DFT results

Task: estimate the DFT (PBEsol) result for the (001) surface of CdHfF6 in Fm-3m (8.4 Å film).
Answer: ionization energy 9.9 eV

Q: What does r2SCAN+D3(BJ) give for a 2D sheet of CuTeSeCl in #14 (2-layer-thick film)?
A: The hole mass (harmonic mean over directions) is 1.272 m_e.

Q: What does HSE06 hybrid DFT give for a neutral Au vacancy in BaCaMgAu2 in I-4m2 (25-atom cell)?
A: The density of states within about 0.4 eV of the Fermi level is 0.537 states/eV per atom.

Task: estimate the r2SCAN meta-GGA result for Au$_{7}$GaSn$_{2}$Sb$_{2}$ in #139.
Answer: density of states within about 0.4 eV of the Fermi level 0.420 states/eV per atom

Q: What does HSE06 hybrid DFT give for Zn on the Cu site in Cu2HgSnTe4 in I-42m (site fraction 1/8)?
A: The substitution energy is 0.1 eV.

Task: estimate the r2SCAN meta-GGA result for Mg2NF in Fd-3m.
Answer: median energy of the optical transitions 8.541 eV

Q: What does r2SCAN+rVV10 give for a sheet of SiTe in R-3m (3 layers)?
A: The density of states within about 0.2 eV of the Fermi level is 0.103 states/eV per atom.

Task: estimate the r2SCAN meta-GGA result for palladium-site iron ($\mathrm{Fe_{Pd}}$) in TaPd$_{2}$ in #71 (1 out of 18).
Answer: density of states within about 0.4 eV of the Fermi level 0.600 states/eV per atom, spin polarisation near the Fermi level -8.73 %, net spin moment of the cell 2.583 μB and largest spin moment on one atom 2.892 μB

Task: estimate the DFT (PBEsol) result for Y$_{3}$LuSi$_{4}$ in #8.
Answer: bulk modulus 94 GPa

Q: What does MACE-MPA-0 (machine-learned potential) give for Mg$_{4}$Co$_{3}$RhSi$_{2}$ in #38?
A: The energy of formation is -0.3 eV/atom.

Q: What does MACE-MPA-0 (machine-learned potential) give for platinum-site niobium ($\mathrm{Nb_{Pt}}$) in PtTe$_{2}$ in #12 (1 out of 12) (remark: doubtful: it includes the strain energy of another functional's geometry)?
A: The substitution energy is 0.5 eV.

Task: estimate the DFT (PBEsol) result for the neutral zirconium vacancy ($\mathrm{V_{Zr}}$) (15-fold site) in Zr$_{3}$AlS in #63 (30-atom supercell).
Answer: density of states within about 0.4 eV of the Fermi level 0.703 states/eV per atom

Task: estimate the r2SCAN+rVV10 result for V$_{5}$MnRu$_{4}$ in #123 (remark: doubtful: it includes the strain energy of another functional's geometry).
Answer: energy of formation -0.3 eV/atom

Task: estimate the HSE06 hybrid DFT result for a neutral Pd vacancy in Zr6PdIn in Pm-3 (32-atom cell).
Answer: density of states within about 0.4 eV of the Fermi level 0.853 states/eV per atom

Task: estimate the r2SCAN meta-GGA result for sulfur-site bromine ($\mathrm{Br_{S}}$) (site 3 of 5) in Pb$_{3}$Zn$_{2}$S$_{5}$ in #8 (1 out of 15).
Answer: computed widest gap near the Fermi level 1.044 eV and computed gap between filled and empty levels 0.000 eV

Q: What does PBEsol+D3 give for SeS$_{3}$ in #1 (remark: doubtful)?
A: The hole mass (harmonic mean over directions) is 0.287 m_e.